Calculated properties

tetragonal VLaO₄ / DD-r2SCANH with spin-orbit coupling / minimum direct energy gap less the fundamental gap with the dielectric-dependent hybrid DD-r²SCANH: 0.04 eV
Mg₃TeSe₂ [P3̄m1, #164] / DD-r2SCANH with spin-orbit coupling / minimum direct energy gap less the fundamental gap with the dielectric-dependent hybrid DD-r²SCANH: 1.03 eV